formula & space group & system & theory & remark & result \\
\hline
Zn4PdPt & - & thin (100)-oriented layer, slab thickness of about 8 Å, indexed in the ordered cell, Zn atoms nearest the surface replaced with Cd & rVV10 & - & work function 3.98 eV \\
ordered TiMoS3.5Te0.5 & P3m1, No. 156 & neutral S-site vacancy (site 4 of 7), 36 atoms per supercell & rVV10 & doubtful & total spin moment per cell 2.024 Bohr magnetons \\
NiCuAl & Cmcm & (010) surface, 11.7 Å film & N12 & - & work function 4.43 eV \\
Tl2Pd3Se2 & R-3m, No. 166 & - & PBEsol & - & bulk modulus B 66 GPa \\
Cd6S5Se & C2, No. 5 & neutral S-site vacancy (site 1 of 3), 36 atoms per supercell & SG4 & - & computed width of the largest electronic gap close to E_F 1.514 eV; computed occupied-unoccupied gap 1.514 eV \\
ordered Ba0.8Ca0.2F2 & I4/m, No. 87 & - & PBEsol & - & bulk modulus B 65 GPa \\
Cr2As(001) surface & P4/nmm, No. 129 & 18.7 Å slab & LDA & doubtful & magnetic moment 0.33 μB/atom \\
CrB-type niobium monoboride(100) surface & - & 8.2 Å slab & HSE06 & - & DOS near E_F (about ±0.2 eV) 0.391 states/eV per atom \\